Calculated properties

wurtzite GaN (P63mc), Sc on Ga's site next to a vacancy of Ga, charge 0, spin 3/2, about Cs symmetry, nucleus: Ga with 4 N at 1.93 to 1.94 Å, 1.94 Å from the atom with the most spin, mean of 2 alike by DD-PBE0 on HSE06 geometries (remark: the isotropic part lacks core polarization) → ⁶⁹Ga isotropic hyperfine coupling -30.6 MHz, axial hyperfine coupling constant b of ⁶⁹Ga (with A∥ = a + 2b) 1.23 MHz
monoclinic gallium(III) oxide, Li–H complex (Li_{Ga}–H_{i}), charge +1, spin 1, on the Ga site with 4 O at a mean 1.84 Å, about Cs symmetry, nucleus: Ga with 4 O at 1.82 to 1.85 Å, 3.25 Å from the atom with the most spin by PBEsol on HSE06 geometries (remark: the isotropic part lacks core polarization) → ⁶⁹Ga isotropic hyperfine coupling -25.9 MHz, axial hyperfine coupling constant b of ⁶⁹Ga (with A∥ = a + 2b) 0.65 MHz
zinc-blende GaAs (F-43m), Pd on Ga's site, charge 0, spin 3/2, about Td symmetry, nucleus: Ga with 4 As at 2.45 to 2.46 Å, 3.99 Å from the atom with the most spin, mean of 12 alike by r2SCAN on HSE06 geometries (remark: the ground state is unsure; the isotropic part lacks core polarization; in a test radical the isotropic part was over 25% off the all-electron value) → ⁶⁹Ga isotropic hyperfine coupling 11.2 MHz, axial hyperfine coupling constant b of ⁶⁹Ga (with A∥ = a + 2b) 1.96 MHz
gallium phosphide, Si–vacancy complex (SiGa–VP), charge +1, spin 1/2, about Cs symmetry, nucleus: Ga with 4 P at 2.36 to 2.37 Å, 7.66 Å from the atom with the most spin, mean of 2 alike by DD-PBE0 on HSE06 geometries (remark: this charge is never the stable one; the isotropic part lacks core polarization) → ⁶⁹Ga isotropic hyperfine coupling 35.8 MHz, axial hyperfine coupling constant b of ⁶⁹Ga (with A∥ = a + 2b) 2.66 MHz